| Compound | Symmetry | System | Theory | Result | experiment |
|---|---|---|---|---|---|
| tetragonal BaGe2Pd4Si2Y | P4/mmm | (001) face | r²SCAN | work function 1.53 eV | - |
| monoclinic BiKTe2 | C2/c | - | r²SCAN | modulus of elasticity in shear 7 GPa; tensile modulus 19 GPa | - |
| tetragonal B3NiV | I41/amd | (116) face, NM calculation | r²SCAN | surface formation energy 2.06 J m-2 | - |
| NiAl | P213 | no spin | r²SCAN | theoretical density 5.93 g/cm3; crystal binding energy relative to isolated atoms 4.76 eV/atom; N(E_F) 0.274 per eV per atom | NiAl (Pm-3m): density 5.86 g/cm³ |
| orthorhombic BiCs5O3W | Cmc21 | - | r²SCAN+rVV10 | theoretical density 4.41 g/cm3; formation energy with respect to competing phases 172 meV atom⁻¹; crystal binding energy relative to isolated atoms 3.66 eV/atom; N(E_F) 0.24 per eV per atom | - |
| hexagonal ordered Ta0.75Nb0.25N | P-6m2 | - | r²SCAN | N(E_F) 0.035 per eV per atom | - |
| orthorhombic potassium tetrahydridozincate (K2ZnH4) | Pnma | - | r²SCAN | V/N 16.2 Å³ per atom | - |
| trigonal BaCu2S4Ti | P3121 | - | HSE | net magnetization 0.00 μ_B/atom | - |